Simulation summary

Calculations on Cu3Au-type Pt3Pb with PET-OMAD-S (machine-learned potential) (remark: without LO-TO splitting) yield a maximum zone-center phonon frequency (no LO-TO splitting) of 155 1/cm. With PBEsol, we obtain for InGa2YN4 (space group P3m1) a ΔH_f of -0.5 eV per atom. With PET-OMat-S+D3(BJ) (machine-learned potential), we obtain for In3P2As (space group Pmm2) an elastic-constant Debye temperature T_D of 265.5 K. Calculations on Na3LuV2O8 (space group P2_1/c) with PBE+U yield a calculated band gap on the k-point mesh, which may exceed the true gap (0 if below 0.1 eV) of 3.67 eV. With revPBE, we obtain for orthorhombic PtSi (space group Pnma) (+2.4% (001) biaxial strain) a mean density of states in a window of roughly ±0.2 eV centred on E_F of 0.242 states/eV per atom. With PBEsol, we obtain for Pb2ZrRuO6 (space group Amm2) a cell volume per atom of 13 Å3/atom. With AM05, we obtain for ordered Cd0.25Zn0.75Te (space group Amm2) (uniaxially strained by +0.8% along [001]) a cell volume per atom of 30 Å3/atom. With SCAN, we obtain for AlB3N4 (space group P-4m2) (+1.5% (110) biaxial strain) a cell volume per atom of 7 Å3/atom. With SevenNet-0 (machine-learned potential), we obtain for V2OSeI2 (space group P4mm) a cell volume per atom of 28 Å3/atom. With r2SCAN, we obtain for CoNi3Si8 (space group Pm-3m) (+1% (001) biaxial strain) a cell volume per atom of 13 Å3/atom. Calculations on BaLa3As3S (space group P-6m2) with RPBE yield a harmonic mean of the directional hole effective masses of 0.366 m_e. With PBE+D3(BJ), we obtain for hexagonal ZnTe (space group P6_3mc) (+1% (0001) biaxial strain) an elastic strain energy of 1.849 meV atom⁻¹ and a direction-averaged in-plane stress σ_ip (positive for tension) of 1.028 GPa.